Calculated properties

crystal, space group, method, result
tetragonal NpP4S12, "I41/a, No. 88", r2SCAN meta-GGA, site-projected magnetic moment of Np 2.97 μB
Rb2CuF4, Cmce, r2SCAN+U, site-projected magnetic moment of Cu 0.79 μB